Simulation summary

When InBi2 [P-3m1] is calculated with G0W0 from r2SCAN, the lifetime of electrons at 2 eV by G0W0 is 7.4 fs, the inelastic mean free path of electrons at 2 eV by G0W0 is 9.4 nm, the inelastic mean free path of electrons at 5 eV by G0W0 is 3.2 nm, the lifetime of holes at 2 eV by G0W0 is 6.0 fs and the inelastic mean free path of holes at 2 eV by G0W0 is 5.8 nm. We ran G0W0 from r2SCAN on In4Se [I4/m] and found that its lifetime of electrons at 2 eV by G0W0 is 9.2 fs, its inelastic mean free path of electrons at 2 eV by G0W0 is 8.5 nm, its inelastic mean free path of electrons at 5 eV by G0W0 is 1.8 nm, its lifetime of holes at 2 eV by G0W0 is 13.4 fs and its inelastic mean free path of holes at 2 eV by G0W0 is 8.7 nm. We ran G0W0 from r2SCAN on PdAu2Te6 [P-31m] and found that its lifetime of electrons at 2 eV by G0W0 is 4.4 fs, its inelastic mean free path of electrons at 2 eV by G0W0 is 2.8 nm, its inelastic mean free path of electrons at 5 eV by G0W0 is 2.0 nm, its lifetime of holes at 2 eV by G0W0 is 7.4 fs and its inelastic mean free path of holes at 2 eV by G0W0 is 5.7 nm. We ran G0W0 from r2SCAN on Li4RuBe12Al12 [I-43m] (start: r²SCAN) and found that its lifetime of electrons at 2 eV by G0W0 is 12.4 fs, its inelastic mean free path of electrons at 2 eV by G0W0 is 4.3 nm, its lifetime of holes at 2 eV by G0W0 is 8.7 fs, its inelastic mean free path of holes at 2 eV by G0W0 is 3.1 nm and its inelastic mean free path of electrons at 5 eV by G0W0 is 1.1 nm. When TaW [Fd-3m] is calculated with G0W0 from r2SCAN, the lifetime of electrons at 2 eV by G0W0 is 15.5 fs, the inelastic mean free path of electrons at 2 eV by G0W0 is 12.1 nm, the inelastic mean free path of electrons at 5 eV by G0W0 is 1.1 nm, the lifetime of holes at 2 eV by G0W0 is 5.0 fs and the inelastic mean free path of holes at 2 eV by G0W0 is 1.7 nm. We ran G0W0 from r2SCAN on Mn3FeNi6 [Cm] (start: r²SCAN) and found that its lifetime of electrons at 2 eV by G0W0 is 5.4 fs, its inelastic mean free path of electrons at 2 eV by G0W0 is 1.8 nm, its lifetime of holes at 2 eV by G0W0 is 4.0 fs, its inelastic mean free path of holes at 2 eV by G0W0 is 0.4 nm, its inelastic mean free path of electrons at 5 eV by G0W0 is 0.9 nm and its ratio of majority to minority electrons' paths at 2 eV by G0W0 is 23.1. We ran G0W0 from r2SCAN on TaNbN2 [P-6m2] and found that its lifetime of electrons at 2 eV by G0W0 is 23.9 fs, its inelastic mean free path of electrons at 2 eV by G0W0 is 15.0 nm, its inelastic mean free path of electrons at 5 eV by G0W0 is 1.5 nm, its lifetime of holes at 2 eV by G0W0 is 14.6 fs and its inelastic mean free path of holes at 2 eV by G0W0 is 7.1 nm. We ran G0W0 from r2SCAN on Rh5Si3 [Pbam] (start: r²SCAN) and found that its lifetime of electrons at 2 eV by G0W0 is 7.1 fs, its inelastic mean free path of electrons at 2 eV by G0W0 is 3.1 nm, its lifetime of holes at 2 eV by G0W0 is 5.3 fs, its inelastic mean free path of holes at 2 eV by G0W0 is 1.0 nm and its inelastic mean free path of electrons at 5 eV by G0W0 is 1.2 nm.